| Compound | Symmetry | System | Theory | ΔE_f [eV] |
|---|---|---|---|---|
| trigonal TiTa₃Nb₂C₃ | P3m1, no. 156 | neutral titanium vacancy, 36-atom cell, from the pure elements | MACE-MPA-0 (machine-learned potential) | 4.60 |